Simulation summary

HSE06@PBE run on trigonal HfSSe (space group P3m1), two-dimensional structure, 3-layer finished: electron affinity = 4.8 eV
HSE03 run on orthorhombic GaIn2As2Sb(0 1 0) (space group Imm2), 13.1 Å thick film finished: electron affinity = 3.9 eV
DFT (LDA) run on alpha-lead difluoride(0 0 1) (space group Pnma), 3.8 Å thick film finished: electron affinity = 2.3 eV
HSEsol run on hexagonal bismuth telluride chloride (space group P63mc), two-dimensional structure, 2-layer (remark: doubtful) finished: electron affinity = 5.8 eV
SCAN run on gallium(III) phosphide, (110)-oriented film, approx. thickness 8 Å, Sb instead of the outermost P finished: electron affinity = 3.9 eV
DFT-PBEsol run on MoW2S4Se2, neutral S vacancy (VS) (site 2 of 4) in a sheet, calculated in a cell of 27 atoms (remark: doubtful) finished: electron affinity = 4.5 eV
DFT (LDA) run on epsilon-molybdic oxide, two-dimensional structure, 2-layer finished: electron affinity = 7.1 eV [measured: MoO3 (Pnma): electron affinity 6.4 eV]
DFT-PBEsol run on monoclinic CoCuSr4N4(1 0 0) (space group C2/m), 12.4 Å thick film finished: electron affinity = 1.9 eV
DFT-PBEsol run on Ge4Si3C (space group R3m), (11-20) surface, 3.7 Å film finished: electron affinity = 4.3 eV
PBEsol+D3(BJ) run on rhombohedral Bi2Se3 (space group R-3m), sheet, 2 layers finished: electron affinity = 5.1 eV
DFT-PBEsol run on barium hydride chloride, (100)-oriented film, approx. thickness 9 Å, Sr instead of the outermost Ba finished: electron affinity = 1.7 eV
DFT-PBEsol run on orthorhombic CuLiBr2(1 0 0) (space group Pmn21), 4.0 Å thick film finished: electron affinity = 2.8 eV
HSE06@PBE run on orthorhombic SnGeSe2 (space group Pmc21), two-dimensional structure, 3-layer (remark: doubtful) finished: electron affinity = 3.1 eV
DFT-PBEsol run on orthorhombic Ga2InP3(0 1 0) (space group Imm2), 17.7 Å thick film finished: electron affinity = 4.5 eV
r2SCAN+D3(BJ) run on 4H-tin(IV) sulfide, two-dimensional structure, 1 ML finished: electron affinity = 5.2 eV [measured: SnS2 (P-3m1): electron affinity 4.16 eV (single crystal, 300 K, slight surface contamination, possible band bending, XPS and IPES)]
DFT-PBE run on tetragonal thallium gallium telluride(1 0 1) (space group I4/mcm), 5.3 Å thick film finished: electron affinity = 3.9 eV
DFT (LDA) run on 3R-MoSSe (space group R3m), two-dimensional structure, 2-layer (remark: doubtful) finished: electron affinity = 4.9 eV
PBE0@PBE run on orthorhombic SnSiO4(1 1 0) (space group C2221), 15.3 Å thick film finished: electron affinity = 5.0 eV
optB86b-vdW run on hexagonal GaInSe2 (space group P63mc), two-dimensional structure, 1 ML (remark: doubtful) finished: electron affinity = 4.4 eV
DFT-PBE run on In2GaAlP4 (space group Cm), (010) surface, 8.0 Å film finished: electron affinity = 3.7 eV
DFT (LDA) run on boron nitride, two-dimensional structure finished: electron affinity = 1.6 eV
DFT-r2SCAN run on scheelite-type silver perrhenate(0 0 1), 8.5 Å thick film finished: electron affinity = 5.2 eV
optB88-vdW run on MnBi2Te4 (space group R-3m), sheet, 2 layers finished: electron affinity = 4.2 eV
DFT-PBE run on ScGaN2 (space group R-3m), (11-20) surface, 4.6 Å film finished: electron affinity = 3.5 eV
optB88-vdW run on orthorhombic silver nitrite (space group Imm2), two-dimensional structure, 3-layer finished: electron affinity = 5.7 eV
r2SCAN+rVV10 run on rhombohedral InBP2(11-20) (space group R3m), 3.6 Å thick film finished: electron affinity = 4.1 eV
PBE+D3(BJ) run on Sn2GeSi3P6, two-dimensional structure (remark: doubtful) finished: electron affinity = 4.2 eV
DFT-PBE run on ZnWO4 (space group P2/c), (001) surface, 4.9 Å film finished: electron affinity = 3.9 eV
PBE0@PBE run on triclinic O3I (space group P-1), two-dimensional structure, 2-layer finished: electron affinity = 5.5 eV
DFT (LDA) run on Pt4SeS7 (space group P3m1), sheet, 2 layers (remark: doubtful) finished: electron affinity = 5.2 eV
optB88-vdW run on NaBiS2 (space group R-3m), (11-20) surface, 6.1 Å film finished: electron affinity = 4.1 eV
DFT-PBE run on α-cristobalite SiO2 (space group P43212), (001) surface, 8.8 Å film finished: electron affinity = 4.6 eV [measured: SiO2 (amorphous): electron affinity 0.9 eV (300 K, approximate)]